First-principles data

We ran r²SCAN on HfZrGa2 in I-4m2 and found that its bulk modulus B is 128 GPa.